Calculated properties

Q: What does PBEsol give for O8SeTe3 in C2, No. 5?
A: The incompressibility is 39 GPa.

Q: What does r2SCAN+SOC give for Ge3Nb4Ti in I4/mcm, No. 140 (remark: doubtful: it includes the strain energy of another functional's geometry)?
A: The ΔE_f is -0.59 eV per atom.

Task: estimate the LDA result for the (010) surface of Cu2ZnSnSeTe3 in Cm (4.2 Å film).
Answer: E_vac − E_VBM 5.40 eV

Task: estimate the r2SCAN+SOC result for the (101) surface of CaPd2Au4 in I4/mmm (4.2 Å film).
Answer: work function 5.08 eV

Task: estimate the HSE06 result for the Ge3Ni2O8 (110) surface in C2/m, No. 12 (14.6 Å thick film).
Answer: magnetization M 0.31 Bohr magnetons per atom

Q: What does r2SCAN give for a neutral vacant Sr site (Va_Sr) (site 2 of 2) in CuSiSr2 in R3m, No. 160 (28-atom simulation cell)?
A: The near-Fermi-level density of states (DOS, window half-width ≈ 0.4 eV) is 0.606 states/eV per atom.

Q: What does MS0 give for the Al3Ga3Y2 (10-11) surface in R-3m, No. 166 (10.4 Å thick film) (remark: doubtful: it includes the strain energy of another functional's geometry)?
A: The specific surface energy is 1.04 J/m2.

Task: estimate the PBEsol result for neutral interstitial Au (Au_i) in Au12InMg3 in P4/mmm, No. 123 (32-atom simulation cell).
Answer: near-Fermi-level density of states (DOS, window half-width ≈ 0.4 eV) 0.291 states/eV per atom

Q: What does PBEsol give for AlFeMnV in F-43m, No. 216?
A: The elastic stiffness constant C12 is 152.0 GPa, the elastic stiffness constant C44 is 138.8 GPa, the largest single-site spin moment (m_max) is 0.805 μ_B, the Poisson's ratio (Hill) is 0.264, the longitudinal sound velocity v_l (polycrystalline) is 7.600 km s⁻¹ and the transverse elastic wave velocity in the polycrystal is 4.306 km s⁻¹.

Task: estimate the PET-OMat-S (machine-learned potential) result for Al3Ba2Cu6Eu in C2/m, No. 12.
Answer: VRH shear modulus G 21.55 GPa, E_Hill 56.47 GPa, Γ-point frequency of the computational cell's topmost phonon branch 303.6 cm-1, BaCu2Al–EuCu2Al mixing energy (R-3m endmembers as reference) 14.69 meV/atom, Poisson's ratio (Hill) 0.310 and longitudinal sound velocity v_l (polycrystalline) 3.752 km s⁻¹

Q: What does r2SCAN+rVV10 give for N replacing O (N_O) in B2BaGeO6 in R-3, No. 148 (sublattice concentration 1/24)?
A: The substitution energy is 4.81 eV.

Q: What does r2SCAN+rVV10 give for CdCo2F6 in P-31m, No. 162?
A: The largest single-site spin moment (m_max) is 2.700 μ_B.

Q: What does HSE06 give for AgBaGaGe2 in I-4m2, No. 119?
A: The near-Fermi-level density of states (DOS, window half-width ≈ 0.4 eV) is 0.202 states/eV per atom.

Task: estimate the PBEsol result for the GeSi2Ti2V (010) surface in Cmmm, No. 65 (10.7 Å thick film).
Answer: near-Fermi-level density of states (DOS, window half-width ≈ 0.2 eV) 0.637 states/eV per atom

Task: estimate the PET-OMat-S (machine-learned potential) result for P replacing N (P_N) (next to 3 Ga and 1 In) in AsGa3InN3 in Cm, No. 8 (sublattice concentration 1/12).
Answer: substitution energy -0.29 eV

Task: estimate the r2SCAN result for the Al3Ge2Mg3Pd (10-10) surface in P-62m, No. 189 (5.8 Å thick film).
Answer: near-Fermi-level density of states (DOS, window half-width ≈ 0.2 eV) 0.317 states/eV per atom

Task: estimate the r2SCAN result for neutral antisite Ir on the Pt sublattice (Ir_Pt) in IrLa8Pt2Ru in P2/m, No. 10 (24-atom supercell, referenced to the pure elements).
Answer: energy of formation 0.49 eV

Task: estimate the LDA+SOC result for In replacing Si (In_Si) in HfPdSi in Pnma, No. 62 (sublattice concentration 1/8).
Answer: substitution energy 2.27 eV

Q: What does LDA give for P replacing O (P_O) (next to 1 Cd and 3 Sn) in CdO4Sn2Zn in Pm, No. 6 (sublattice concentration 1/16)?
A: The theoretical maximum gap around the Fermi energy is 0.516 eV and the theoretical ε(lowest unoccupied) − ε(highest occupied) is 0.000 eV.

Q: What does LDA give for the (001) surface of NpS2 in P4/nmm (7.5 Å film)?
A: The work function is 4.67 eV.

Q: What does LDA give for neutral O at an interstitial site (O_i) in CCr4N3Nb4 in Amm2, No. 38 (24-atom simulation cell)?
A: The near-Fermi-level density of states (DOS, window half-width ≈ 0.4 eV) is 0.390 states/eV per atom.

Task: estimate the PBEsol result for Ag substituting for Cu in SrCu4Sn in F-43m (1 in 16).
Answer: substitution energy -0.07 eV

Q: What does HSE06 give for Se replacing N (Se_N) (site 1 of 7) in N7NbTi5Zr in Cm, No. 8 (sublattice concentration 1/21)?
A: The substitution energy is 4.20 eV.

Task: estimate the LDA result for a neutral vacant Sb site (Va_Sb) in Au4SbSr in F-43m, No. 216 (24-atom supercell, referenced to the pure elements) (remark: doubtful: it includes the strain energy of another functional's geometry).
Answer: energy of formation 1.36 eV

Q: What does HSE06 give for Al substituting for As in Ba4AsSe2 in Cmcm (16.7% Al)?
A: The near-Fermi-level density of states (DOS, window half-width ≈ 0.4 eV) is 0.478 states/eV per atom.

Task: estimate the HSE06 result for the NiRh4 (001) surface in Immm, No. 71 (19.7 Å thick film).
Answer: work function 4.66 eV

Q: What does LDA give for Sb substituting for S (next to 1 Hf and 2 Zr) in HfZr3S4Se4 in P3 (1 in 12)?
A: The theoretical maximum gap around the Fermi energy is 0.237 eV and the theoretical ε(lowest unoccupied) − ε(highest occupied) is 0.000 eV.

Task: estimate the optB86b-vdW result for the NbP2 (110) surface in C2/m, No. 12 (12.0 Å thick film) (remark: doubtful: it includes the strain energy of another functional's geometry).
Answer: specific surface energy 1.86 J/m2

Task: estimate the r2SCAN result for neutral antisite Mn on the Si sublattice (Mn_Si) in Mn4Si2Y in Cmmm, No. 65 (28-atom simulation cell).
Answer: average outward breathing displacement of the defect's nearest neighbours -0.017 Å and maximum host-atom displacement 0.088 Å

Task: estimate the PBEsol result for Cu replacing Au (Cu_Au) in As2AuGe in I-42d, No. 122 (sublattice concentration 1/8).
Answer: substitution energy -0.07 eV

Task: estimate the r2SCAN+SOC result for Hg replacing Al (Hg_Al) in 211 MAX phase AlCTa2 (sublattice concentration 1/8).
Answer: substitution energy 1.01 eV

Q: What does BEEF-vdW give for the Co2Ir2Ru (10-11) surface in R-3m, No. 166 (9.1 Å thick film)?
A: The work function is 5.09 eV.